DFT results

Fe3AlGe, (10-11) slab, film thickness ~8 Å, plane indexed on the ordered lattice, In replacing the outermost Al atoms by GGA-PBEsol -> workfunction 4.6 eV
Sc2BiSe (space group R-3m), (10-10) surface, 3.4 Å film by r²SCAN -> workfunction 4.0 eV
MnGaB (110) (space group Cmmm), d_slab = 5.5 Å by HSEsol (remark: doubtful: the cells may be in different spin or electronic states, so their differences needn't come from the stated change) -> workfunction 4.6 eV
MnAu3, (100) slab, with a thickness of about 8 Å by HSE12s -> workfunction 4.6 eV